Simulation summary

Formula	Symmetry	Theory	Result
Cu₂Fe₂TeS₃	C2	DFT-PBEsol	formation energy -0.25 eV/atom
Mg₃NiO₄	C2/c	r²SCAN+U	formation energy -2.60 eV/atom
LaCoH₆	R3̄m	G0W0 from HSE06	least direct gap by G0W0 from HSE06 3.43 eV; excess of the least direct gap over the band gap by G0W0 from HSE06 0.10 eV
PbMg(CO₃)₂	R3̄	DFT-r2SCAN	calculated least direct gap 4.99 eV
SBr3	Pm-3m	r²SCAN+D4	formation energy 0.23 eV/atom
Ra2MnSiO6	Pmc21	r²SCAN+U	calculated band gap 2.81 eV
MnFe₂ReO₆	R3	r²SCAN+U	volume 10.8 Å³/atom
Sc₃B₅C	P6̄2m	r²SCAN+rVV10	shear modulus 218.3 GPa; Young's modulus 487 GPa
V₃O₂N₂H	P6̄m2	DFT-PBE	calculated band gap 0.00 eV
CrMnAs	P4/nmm	DFT-r2SCAN	calculated band gap 0.27 eV
ZrTi₃Fe₈	P4̄m2	DFT-r2SCAN	density 6.89 g/cm³; energy above competing phases 3 meV/atom; cohesive energy 4.97 eV/atom; states at Fermi level 0.67 per eV per atom
Fe₃Sn	Pm3̄m	DFT-PBE	density 8.58 g/cm³; energy above competing phases 100 meV/atom; cohesive energy 4.38 eV/atom; states at Fermi level 0.85 per eV per atom